CsLiNiF₆ in #149 by PBEsol -> me* 4.55 m_e
LiLuNiSn in #216, (001) biaxial strain, ε = +1% by PBEsol (remark: without LO-TO splitting) -> top zone-centre optical mode 381 cm-1